DFT results

| formula | space group | functional | onset of direct absorption at 1 per μm [eV] | theoretical onset above band gap [eV] | onset of direct absorption at 10 per μm [eV] | direct absorption at 589 nm [per μm] | efficiency of an ideal solar cell 0.5 μm thick by direct absorption [%] |
|---|---|---|---|---|---|---|---|
| C₁₅H₁₃BrCl₂N₂O₃ | P1̄ | r2SCAN+rVV10 shifted to the HSE06 gap | 4.27 | 0.53 | 4.42 | 0.00 | 0.1 |
| BaF₈Hg₂Tc | P1̄ | r2SCAN shifted to the HSE06 gap | 4.34 | 0.20 | 5.78 | 0.00 | 0.0 |
| AgCl₆LiU | P3̄1c | r2SCAN+U shifted to the HSE06 gap | 3.13 | 0.06 | 3.88 | 0.00 | 2.0 |
| Br₆CrRb₃ | R3̄c | r2SCAN+U+rVV10 shifted to the HSE06 gap | 3.33 | 0.18 | 3.55 | 0.00 | 2.1 |
| Cs4K3NaCl8 | R-3m | r2SCAN+rVV10 shifted to the HSE06 gap | 6.24 | 0.05 | 6.84 | 0.00 | 0.0 |
| AgCl₆RbTe | P312 | r2SCAN shifted to the HSE06 gap+SOC | 3.39 | 0.06 | 3.88 | 0.00 | 1.7 |
| C₄H₄CuO₆ | P2₁2₁2 | r2SCAN+rVV10 shifted to the HSE06 gap | 4.10 | 0.07 | 5.11 | 0.00 | 0.0 |
| AtNpO | P4/nmm | r2SCAN+rVV10 shifted to the HSE06 gap | 2.81 | 0.11 | 2.85 | 0.00 | 6.7 |